Fe2Ni5Pd5 (space group C2/m) | DFT (r2SCAN) | N_3d(E_F) of Fe in states/(eV·Fe atom) 0.37 | N_3d(E_F) of Ni in states/(eV·Ni atom) 0.78 | N_4d(E_F) of Pd in states/(eV·Pd atom) 0.37